compound & space group & method & polycrystalline shear modulus in the Voigt-Reuss-Hill approximation [GPa] & E_VRH [GPa] & elastic stiffness coefficient c11 [GPa] & elastic stiffness coefficient c12 [GPa] & elastic stiffness coefficient c44 [GPa] & VRH Poisson's ratio \\
\hline
cubic AlWMoNi & No. 216 & EAM (force field) & 48.27 & 130.3 & 184.6 & 124.1 & 66.01 & 0.349 \\